{"formula": "Sc3Si5", "sg": "P31m", "case": "neutral scandium self-interstitial, simulation box of 24 atoms", "xc": "DFT-PBEsol", "remark": "doubtful: the average over energy may be far from the value at the Fermi level itself, and can even change the other way", "electronic density of states near the Fermi level (within about 0.4 eV) [states/eV per atom]": 0.438}
{"formula": "Sb8Te3", "sg": "C2/m", "case": "iodine atom occupying a tellurium lattice site (6-fold site), 1 out of 9", "xc": "DFT (LDA)", "electronic density of states near the Fermi level (within about 0.4 eV) [states/eV per atom]": 0.329}
{"formula": "Y6PSe3S2", "sg": "C2/m", "xc": "DFT-r2SCAN", "electronic density of states near the Fermi level (within about 0.4 eV) [states/eV per atom]": 0.367}
{"formula": "Au8In", "sg": "C2/m", "xc": "DFT-PBEsol", "electronic density of states near the Fermi level (within about 0.4 eV) [states/eV per atom]": 0.318}
{"formula": "PdAu3", "sg": "Pmm2", "case": "neutral missing gold atom (site 1 of 3), simulation box of 32 atoms", "xc": "DFT-r2SCAN", "electronic density of states near the Fermi level (within about 0.4 eV) [states/eV per atom]": 0.352}
{"formula": "W5Mo7", "sg": "P2/m", "case": "lead atom occupying a molybdenum lattice site (site 4 of 4), 1 out of 14", "xc": "HSE12", "electronic density of states near the Fermi level (within about 0.4 eV) [states/eV per atom]": 0.348}
{"formula": "Ta5VSn2", "sg": "P-4m2", "case": "indium atom occupying a tin lattice site, 1 out of 8", "xc": "MS1", "electronic density of states near the Fermi level (within about 0.4 eV) [states/eV per atom]": 1.068}
{"formula": "Mg2HfPt3", "sg": "P-3m1", "xc": "rev-vdW-DF2", "electronic density of states near the Fermi level (within about 0.4 eV) [states/eV per atom]": 0.476}
{"formula": "HfWSi", "sg": "Pnma", "case": "rhenium atom occupying a tungsten lattice site, 1 out of 8", "xc": "GAM", "electronic density of states near the Fermi level (within about 0.4 eV) [states/eV per atom]": 0.458}
{"formula": "Ta4MoSi3C8", "sg": "P3m1", "case": "neutral C vacancy (site 1 of 8), 48-atom cell", "xc": "HSE12s", "electronic density of states near the Fermi level (within about 0.4 eV) [states/eV per atom]": 0.358}
{"formula": "Ge10SiC", "sg": "Cm", "case": "neutral missing germanium atom (site 8 of 10), simulation box of 36 atoms", "xc": "AM05", "electronic density of states near the Fermi level (within about 0.4 eV) [states/eV per atom]": 0.174}
{"formula": "Hf3ZrTi2Ge3", "sg": "Amm2", "xc": "rVV10", "electronic density of states near the Fermi level (within about 0.4 eV) [states/eV per atom]": 0.653}
{"formula": "MgCr3Fe2O8", "sg": "R3m", "xc": "DFT-r2SCAN", "remark": "doubtful: the run may have ended in a false, metastable or unconverged electronic or spin state", "electronic density of states near the Fermi level (within about 0.4 eV) [states/eV per atom]": 0.414, "spin polarisation of the electronic states near the Fermi level [%]": -4.07, "highest spin moment of any atom [μB]": 3.833}
{"formula": "Pt3Ag", "sg": "P-6m2", "xc": "HISS", "electronic density of states near the Fermi level (within about 0.4 eV) [states/eV per atom]": 0.594}
{"formula": "Mg3Sc6O", "sg": "R-3m", "xc": "optB88-vdW", "electronic density of states near the Fermi level (within about 0.4 eV) [states/eV per atom]": 1.311}
{"formula": "Ge3Si2C", "sg": "P3m1", "xc": "DFT-PBEsol", "electronic density of states near the Fermi level (within about 0.4 eV) [states/eV per atom]": 0.152}
{"formula": "Ni5InTe", "sg": "P4/mmm", "xc": "WC", "electronic density of states near the Fermi level (within about 0.4 eV) [states/eV per atom]": 0.643}
{"formula": "NaCd4As3", "sg": "R-3m", "case": "Ga substituting for Cd (4-fold site), 1 in 16", "xc": "DFT-HSE06", "electronic density of states near the Fermi level (within about 0.4 eV) [states/eV per atom]": 0.080}
{"formula": "Zr4Sb2AsP", "sg": "P-3m1", "case": "neutral Sb vacancy, 32-atom cell", "xc": "DFT (LDA)", "electronic density of states near the Fermi level (within about 0.4 eV) [states/eV per atom]": 0.421}
{"formula": "AuCuInSn3", "sg": "P3m1", "case": "arsenic atom occupying a tin lattice site (site 4 of 6), 1 out of 18", "xc": "r²SCAN+SOC", "electronic density of states near the Fermi level (within about 0.4 eV) [states/eV per atom]": 0.380}
{"formula": "Ti5Se4", "sg": "I4/m", "case": "bismuth atom occupying a titanium lattice site (7-fold site), 20% Bi doping", "xc": "BEEF-vdW", "electronic density of states near the Fermi level (within about 0.4 eV) [states/eV per atom]": 0.786}
{"formula": "TaNb2MoGe8", "sg": "Pm", "case": "aluminum atom occupying a germanium lattice site (site 1 of 8), 1 out of 16", "xc": "r²SCAN+SOC", "electronic density of states near the Fermi level (within about 0.4 eV) [states/eV per atom]": 0.490}
{"formula": "TaMo3Se8", "sg": "P-6m2", "case": "bromine atom occupying a selenium lattice site (site 4 of 4), 1 out of 24", "xc": "DFT (LDA)", "electronic density of states near the Fermi level (within about 0.4 eV) [states/eV per atom]": 0.380}
{"formula": "Ba3Sr3Ca", "sg": "P63/m", "case": "Na substituting for Ca, 16.7% Na", "xc": "DFT-PBEsol", "electronic density of states near the Fermi level (within about 0.4 eV) [states/eV per atom]": 1.481}
{"formula": "Ba2AuCuAs2", "sg": "P-6m2", "xc": "DFT (LDA)", "electronic density of states near the Fermi level (within about 0.4 eV) [states/eV per atom]": 0.183}
{"formula": "shandite Co3Sn2Se2", "case": "neutral missing cobalt atom, simulation box of 28 atoms", "xc": "DFT (LDA)", "electronic density of states near the Fermi level (within about 0.4 eV) [states/eV per atom]": 0.856, "highest spin moment of any atom [μB]": 0.002}
{"formula": "Ca4AuGa3", "sg": "Pmm2", "case": "silver atom occupying a gold lattice site, 1 out of 4", "xc": "optB88-vdW", "electronic density of states near the Fermi level (within about 0.4 eV) [states/eV per atom]": 0.670}
{"formula": "Pt4Pd5In4", "sg": "P-1", "xc": "DFT-PBEsol", "electronic density of states near the Fermi level (within about 0.4 eV) [states/eV per atom]": 0.437}
{"formula": "Sc4O", "sg": "C2/c", "case": "Lu substituting for Sc (14-fold site), 1 in 24", "xc": "DFT-PBEsol", "electronic density of states near the Fermi level (within about 0.4 eV) [states/eV per atom]": 1.352}
{"formula": "Sc3Cu4Si4", "sg": "C2/m", "case": "neutral Cu vacancy, 33-atom cell", "xc": "DFT-HSE06", "electronic density of states near the Fermi level (within about 0.4 eV) [states/eV per atom]": 0.222}
{"formula": "1T-VS2", "sg": "P-3m1", "case": "Al substituting for V, 11.1% Al", "xc": "r²SCAN+SOC", "electronic density of states near the Fermi level (within about 0.4 eV) [states/eV per atom]": 0.457, "net magnetic moment of the simulation cell (spin only) [μB]": 7.17, "highest spin moment of any atom [μB]": 1.223, "highest atom-resolved orbital moment m_L in absolute value [μB]": 0.016}
{"formula": "Ta2WVS8", "sg": "P3m1", "xc": "DFT (LDA)", "electronic density of states near the Fermi level (within about 0.4 eV) [states/eV per atom]": 0.491, "spin polarisation of the electronic states near the Fermi level [%]": -5.06, "highest spin moment of any atom [μB]": 0.753}